gaseous Se(OH)⁺, triplet, cation of: hydroxoselenium; ωB97X-D3(BJ); Se–O separation: 1.685 Å
gaseous SeO2Br2, name: dibromodioxoselenium; ωB97X-D3(BJ); Se–O distance (center to ligand): 1.586 Å; Se–Br distance (center to ligand): 2.296 Å; Br–Se–Br valence angle: 100 degrees; Br–Se–O valence angle: 108 degrees; O–Se–O valence angle: 122 degrees
gaseous Se(OMe)2; PBE0-D3(BJ); Se-O internuclear separation (center-ligand): 1.778 Å; IAO partial charge of the central Se atom: 0.67 e; Bader partial charge on the Se centre: 0.97 e
gaseous SeOBr, name: bromooxoselenium; ωB97X-D3(BJ); Se–O separation: 1.619 Å; Se–Br separation: 2.323 Å; Br–Se–O valence angle: 106 degrees
gaseous SeOBr⁻, triplet, anion of: bromooxoselenium; ωB97X-D3(BJ) (remark: a ground state's spin is unsure); Se–O separation: 1.657 Å; Se–Br separation: 3.043 Å; Br–Se–O valence angle: 180 degrees
gaseous SeOBr2⁻, doublet, anion of: dibromooxoselenium; ωB97X-D3(BJ); Se–O separation: 1.620 Å; Se–Br distance (center to ligand): 2.616 Å; Br–Se–Br valence angle: 162 degrees; Br–Se–O valence angle: 99 degrees